First-principles data

With r²SCAN+rVV10, we obtain for the reaction GaCl3(g) → GaCl2* + Cl* (dissociative adsorption; GaCl2 goes to the N atom and Cl to the Al atom) at two top atoms that face each other across a trough (bare Al and bare N) on bare AlN(10-10) (surface cell area 1.23 nm²) (remark: other bonds change too) a difference in zero-point energy between the transition state and the adsorbed state of -0.01 eV, a ΔZPE of the transition state relative to the separated reactants of 0.01 eV and a zero-point energy correction to the reaction energy from the separated reactants to the product of 0.01 eV.